Calculated properties

formula	system	method	change in the slab's outward dipole per simulation cell from the unreacted surface to the products before desorption [e Å]
H-terminated Si(110) (one H per surface Si atom)	etch step (*Si)(*SiH)2SiF + F(g) → (*SiH)2SiF2 + *Si• (F• breaking the Si-Si back bond), cell area 1.25 nm²	r2SCAN+rVV10	-0.13
Ge(100)-(2×1), with one I on each dimer atom	etch step F2(g) → F (on a further I) + F (on a further I), with none of the surface's bonds parted, and I-I formed (the first reaction of F2 near the Ge-Ge dimer bond of (*Ge)2(*GeI)GeI), 1.28 nm² cell	r2SCAN+rVV10	-0.39